Computed values

When Zr$_{2}$CoNiPb$_{2}$ (P$\bar{4}$m2, tetragonal) is calculated with DFT-r2SCAN, the ΔE$_{f}$ is -0.35 eV per atom. We ran PET-OMat-S (machine-learned potential) on MgHgSe$_{2}$ (P$\bar{4}$m2, tetragonal) and found that its ΔE$_{f}$ is -0.71 eV per atom.